Calculated properties

## *CH$_{3}$CH(CH$_{3}$)NC(CH$_{3}$)NC(CH$_{2}$)CH$_{3}$ + *O → *CH$_{3}$CH(CH$_{2}$)NC(CH$_{3}$)NC(CH$_{2}$)CH$_{3}$ + *OH on Cu(111)
r2SCAN+rVV10//rev-vdW-DF2 results
remark: not checked against measurements
reaction energy at infinite separation of the adsorbed species: 0.04 eV

## reaction Al(Cp)* → Al* + (Cp)* on Al-terminated θ-CuAl2(001)
r2SCAN+rVV10//rev-vdW-DF2 results
remark: this method puts whole depositions too far uphill
reaction energy at infinite separation of the adsorbed species: -0.28 eV

## the reaction Al(C2H5)3F* → Al(C2H5)2F* + C2H5* on Al/Ir-terminated IrAl(110)
rev-vdW-DF2 results
remark: this method puts whole depositions too far uphill; a bond is so stretched that an adsorbate may be little more than its pieces
reaction energy at infinite separation of the adsorbed species: -0.79 eV

## reaction SiC* → C* + Si* on Si-terminated PtSi(011) (axes b < a < c)
r2SCAN+rVV10//rev-vdW-DF2 results
remark: not checked against measurements
reaction energy at infinite separation of the adsorbed species: 0.63 eV

## a-Al$_{2}$O$_{3}$ (7.2 OH/nm²), reaction O-H* + Mo(NtBu)2(NMe2)2 → O-Mo(NtBu)2(NMe2)* + HNMe2 (Mo(NtBu)2(NMe2)2 = bis(tert-butylimido)bis(dimethylamido)molybdenum) at a full inhibitor layer of acetylacetone (enol) (bound by Hacac + OH* → C5H7O2* + H2O; 3.6 per nm²), A = 1.11 nm² per cell
HSE06-D3(BJ)//r2SCAN+rVV10 results
remark: not checked against measurements; a surface atom is drawn up, over an unknown barrier; one patch of a glass that a learned potential made; the slab has a lower form
ΔE$_{rxn}$ (separated reactants → adsorbed products): 0.36 eV
ΔE, separated reactants → separated products: -0.18 eV

## bare (100) face of TiN, reaction AcOH → OAc* + H* (by O-H scission, with the H going to the surface's N; AcOH = acetic acid), A = 1.16 nm² per cell
optB88-vdW//r2SCAN+rVV10 results
remark: not checked against measurements
ΔE$_{rxn}$ (separated reactants → adsorbed products): -1.70 eV

## splitting of chemisorbed CH$_{3}$CH$_{2}$CH$_{2}$ into adsorbed CH$_{3}$CHCH$_{2}$ and a hydrogen adatom on Al-terminated RuAl(100)
optB88-vdW//rev-vdW-DF2 results
remark: not checked against measurements
reaction energy at infinite separation of the adsorbed species: 0.37 eV

## the reaction CH3N(CH2)CH2CH2N(CH3)CH3* → CH3N(CH3)CH2CH2NCH3* + CH2* on Ni/Si-terminated NiSi(111)
RPBE//rev-vdW-DF2 results
remark: not checked against measurements
reaction energy at infinite separation of the adsorbed species: -1.09 eV